DFT results

Within r2SCAN, at 300 K with vibrations, Sc2Os (space group I4/mmm) is found to have a V(300 K) from r2SCAN with phonon contributions of 20.36 Å³ per atom. TiNb$_{2}$Co$_{2}$NiSi$_{3}$ (space group Pnma, orthorhombic) was studied in r2SCAN, at 300 K with vibrations, where its V(300 K) from r2SCAN with phonon contributions equals 13.22 Å³ per atom. Within r2SCAN, at 300 K with vibrations, PdHf$_{8}$Ge$_{4}$Te$_{8}$ (space group R$\bar{3}$m, rhombohedral) is found to have a V(300 K) from r2SCAN with phonon contributions of 25.17 Å³ per atom. PbGd$_{4}$Se$_{3}$ (space group I4/mmm, tetragonal) was studied in r2SCAN+rVV10, at 300 K with vibrations, where its V(300 K) from r2SCAN with phonon contributions equals 26.56 Å³ per atom. Ta$_{4}$Ag$_{3}$Al$_{4}$C$_{2}$ (space group P$\bar{3}$m1, trigonal) was studied in r2SCAN, at 300 K with vibrations, where its V(300 K) from r2SCAN with phonon contributions equals 15.45 Å³ per atom. InSi$_{18}$As$_{6}$ (space group P$\bar{3}$1m, trigonal) was studied in r2SCAN, at 300 K with vibrations, where its V(300 K) from r2SCAN with phonon contributions equals 23.20 Å³ per atom.